Calculated properties

LAK on r²SCAN geometries gives an In atom (bonded to 5 O and 1 H; to 6 O without the defect; 2.25 Å from the defect) at an O vacancy holding two H (charge +2; as one H on metal and a hydroxyl; the missing O was bonded to 1 In and 2 Zn; nearest metals Zn at 1.9 Å, In at 2.2 Å, Zn at 2.4 Å, In at 3.1 Å and Zn at 3.6 Å) in amorphous multicomponent oxide with In, Ga and Zn cations in a mole ratio of 2:1:3 (remark: such values missed their lab check, which had only other elements; a learned potential made the glass) a quadrupole coupling C_Q of ¹¹⁵In of -303 MHz.
LAK on r²SCAN geometries predicts that an In atom (bonded to 6 O; 3.04 Å from the defect) at interstitial H (charge -1; as a hydroxyl; nearest metals Ga at 2.4 Å, In at 2.5 Å, In at 2.6 Å, Zn at 2.7 Å and In at 3.0 Å) in amorphous multicomponent oxide with In, Ga and Zn cations in a mole ratio of 2:1:1 (remark: such values missed their lab check, which had only other elements; a learned potential made the glass; it may ionize in a larger cell; metals trap two of the electrons, and in HSE06 such forms are almost never as stable as charge +1) has a quadrupole coupling C_Q of ¹¹⁵In of 189 MHz.
HSE06 on r²SCAN geometries gives an In atom (bonded to 6 O at 2.07 to 2.43 Å) in amorphous In-Ga-Zn oxide (In:Ga:Zn = 4:1:1) (defect-free, quenched sample 1) (remark: such values missed their lab check, which had only other elements; a learned potential made the glass) a quadrupole coupling C_Q of ¹¹⁵In of 272 MHz.
r²SCAN predicts that an In atom (bonded to 5 O; 3.27 Å from the defect) at interstitial H (charge +1; as a hydroxyl; nearest metals Zn at 2.6 Å, In at 2.8 Å, Zn at 2.8 Å, In at 2.9 Å and Ga at 3.0 Å) in amorphous In-Ga-Zn oxide (In:Ga:Zn = 5:1:3) (remark: such values missed their lab check, which had only other elements; a learned potential made the glass; includes a lasting rearrangement of the glass) has a quadrupole coupling C_Q of ¹¹⁵In of -149 MHz and a field-gradient asymmetry η of 0.84.
LAK on r²SCAN geometries predicts that an In atom (bonded to 5 O; 2.62 Å from the defect) at an O vacancy holding two H (charge 0; as two H on metals; the missing O was bonded to 3 In and 1 Zn; nearest metals In at 1.8 Å, Zn at 2.0 Å, In at 2.2 Å, In at 2.6 Å and Ga at 3.5 Å) in amorphous InGaZnO<sub>4</sub> (remark: such values missed their lab check, which had only other elements; a learned potential made the glass; includes a lasting rearrangement of the glass) has a quadrupole coupling C_Q of ¹¹⁵In of -230 MHz.
HSE06 on r²SCAN geometries gives an In atom (bonded to 6 O; 2.66 Å from the defect) at interstitial H (charge +1; as a hydroxyl; nearest metals Zn at 2.3 Å, Zn at 2.3 Å, Zn at 2.5 Å, In at 2.6 Å and In at 2.7 Å) in amorphous multicomponent oxide with In, Ga and Zn cations in a mole ratio of 3:1:2 (remark: such values missed their lab check, which had only other elements; a learned potential made the glass) a quadrupole coupling C_Q of ¹¹⁵In of -123 MHz.
r²SCAN gives an In atom (bonded to 6 O at 2.06 to 2.47 Å) in amorphous multicomponent oxide with In, Ga and Zn cations in a mole ratio of 1:2:1 (quenched, defect-free, sample ID 3) (remark: such values missed their lab check, which had only other elements; a learned potential made the glass) a quadrupole coupling C_Q of ¹¹⁵In of 268 MHz and a field-gradient asymmetry η of 0.88.
r²SCAN predicts that an In atom (bonded to 5 O at 2.08 to 2.32 Å) in amorphous In-Ga-Zn oxide (In:Ga:Zn = 10:1:1) (defect-free, quenched sample 1) (remark: such values missed their lab check, which had only other elements; a learned potential made the glass) has a quadrupole coupling C_Q of ¹¹⁵In of -148 MHz and a field-gradient asymmetry η of 0.81.
r²SCAN predicts that an In atom (bonded to 6 O; 2.59 Å from the defect) at an O vacancy holding two H (charge +2; as one H on metal and a hydroxyl; the missing O was bonded to 1 In, 1 Ga and 1 Zn; nearest metals Zn at 1.7 Å, Ga at 2.0 Å, In at 2.8 Å, Zn at 3.3 Å and Zn at 3.3 Å) in amorphous multicomponent oxide with In, Ga and Zn cations in a mole ratio of 5:1:6 (remark: such values missed their lab check, which had only other elements; a learned potential made the glass) has a quadrupole coupling C_Q of ¹¹⁵In of -90 MHz and a field-gradient asymmetry η of 0.36.
HSE06 on r²SCAN geometries predicts that an In atom (bonded to 5 O; to 4 O without the defect; 3.46 Å from the defect) at interstitial H (charge +1; as a hydroxyl; nearest metals In at 2.7 Å, In at 2.8 Å, In at 3.1 Å, In at 3.2 Å and In at 3.2 Å) in amorphous In<sub>2</sub>O<sub>3</sub> (remark: such values missed their lab check, which had only other elements; a learned potential made the glass; includes a lasting rearrangement of the glass; the sign means little, as η is near 1) has a quadrupole coupling C_Q of ¹¹⁵In of -275 MHz.
r²SCAN gives an In atom (bonded to 5 O; 2.52 Å from the defect) at an O vacancy holding one H (charge +1; as H on metal; the missing O was bonded to 3 In; nearest metals In at 2.0 Å, In at 2.2 Å, In at 2.5 Å, Ga at 3.4 Å and In at 3.4 Å) in amorphous In-Ga oxide (In:Ga = 1:1) (remark: such values missed their lab check, which had only other elements; a learned potential made the glass) a quadrupole coupling C_Q of ¹¹⁵In of 235 MHz and a field-gradient asymmetry η of 0.76.
HSE06 on r²SCAN geometries gives an In atom (bonded to 6 O at 2.14 to 2.31 Å) in amorphous In-Zn oxide (In:Zn = 1:3) (defect-free, quenched sample 4) (remark: such values missed their lab check, which had only other elements; a learned potential made the glass) a quadrupole coupling C_Q of ¹¹⁵In of -154 MHz.
LAK on r²SCAN geometries gives an In atom (with a share of the trapped electrons; neighbours O at 2.04, 2.13, 2.21 and 2.25 Å; nearest metal In at 2.81 Å; 2.24 Å from the defect) at an O vacancy (charge 0; the missing O was bonded to 4 In; nearest metals In at 2.2 Å, In at 2.2 Å, In at 2.4 Å, In at 2.4 Å and In at 3.1 Å) in amorphous In-Ga-Zn oxide (In:Ga:Zn = 4:2:3) (remark: such values missed their lab check, which had only other elements; a learned potential made the glass) a quadrupole coupling C_Q of ¹¹⁵In of -161 MHz and a field-gradient asymmetry η of 0.64.
HSE06 on r²SCAN geometries gives an In atom (bonded to 6 O; 3.11 Å from the defect) at interstitial H (charge +1; as a hydroxyl; nearest metals In at 2.6 Å, In at 2.7 Å, Zn at 2.9 Å, In at 2.9 Å and In at 3.1 Å) in amorphous multicomponent oxide with In, Ga and Zn cations in a mole ratio of 3:1:1 (remark: such values missed their lab check, which had only other elements; a learned potential made the glass) a quadrupole coupling C_Q of ¹¹⁵In of 266 MHz.
HSE06 on r²SCAN geometries predicts that an In atom (bonded to 5 O; 3.88 Å from the defect) at interstitial H (charge +1; as a hydroxyl; nearest metals In at 2.6 Å, In at 2.8 Å, In at 2.9 Å, In at 3.0 Å and Ga at 3.1 Å) in amorphous multicomponent oxide with In, Ga and Zn cations in a mole ratio of 2:2:1 (remark: such values missed their lab check, which had only other elements; a learned potential made the glass) has a quadrupole coupling C_Q of ¹¹⁵In of -214 MHz.
r²SCAN with semicore states gives an In atom (bonded to 6 O at 2.12 to 2.23 Å) in non-crystalline In-Zn oxide of metal composition In:Zn = 1:2 (quenched, defect-free, sample ID 2) (remark: such values missed their lab check, which had only other elements; a learned potential made the glass; the sign means little, as η is near 1) a quadrupole coupling C_Q of ¹¹⁵In of 132 MHz.
LAK on r²SCAN geometries gives an In atom (bonded to 5 O; to 6 O without the defect; 3.65 Å from the defect) at an O vacancy holding one H (charge +1; as H on metal; the missing O was bonded to 2 In and 1 Ga; nearest metals In at 2.0 Å, In at 2.1 Å, Ga at 2.8 Å, In at 3.1 Å and Ga at 3.2 Å) in non-crystalline In-Ga oxide of metal composition In:Ga = 2:1 (remark: such values missed their lab check, which had only other elements; a learned potential made the glass; includes a lasting rearrangement of the glass) a quadrupole coupling C_Q of ¹¹⁵In of 254 MHz.
HSE06 on r²SCAN geometries gives an In atom (bonded to 6 O; 3.50 Å from the defect) at an O vacancy (charge +2; the missing O was bonded to 4 In; nearest metals In at 2.4 Å, In at 2.5 Å, In at 2.6 Å, In at 3.1 Å and In at 3.2 Å) in non-crystalline In-Ga oxide of metal composition In:Ga = 3:1 (remark: such values missed their lab check, which had only other elements; a learned potential made the glass; includes a lasting rearrangement of the glass) a quadrupole coupling C_Q of ¹¹⁵In of 225 MHz.
LAK on r²SCAN geometries predicts that an In atom (bonded to 5 O and 1 H; to 6 O without the defect; 1.92 Å from the defect) at an O vacancy holding two H (charge +2; as one H on metal and a hydroxyl; the missing O was bonded to 2 In, 1 Ga and 1 Zn; nearest metals Ga at 1.8 Å, In at 2.2 Å, Zn at 2.5 Å, In at 2.5 Å and In at 3.6 Å) in amorphous In-Ga-Zn oxide (In:Ga:Zn = 2:3:1) (remark: such values missed their lab check, which had only other elements; a learned potential made the glass; the sign means little, as η is near 1) has a quadrupole coupling C_Q of ¹¹⁵In of 168 MHz.
r²SCAN gives an In atom (bonded to 5 O; to 6 O without the defect; 3.28 Å from the defect) at interstitial H (charge -1; as H on metal; nearest metals Zn at 1.7 Å, In at 1.8 Å, Zn at 3.0 Å, In at 3.2 Å and In at 3.3 Å) in non-crystalline In-Zn oxide of metal composition In:Zn = 2:1 (remark: such values missed their lab check, which had only other elements; a learned potential made the glass; usually not the lowest form at this charge) a quadrupole coupling C_Q of ¹¹⁵In of -252 MHz and a field-gradient asymmetry η of 0.37.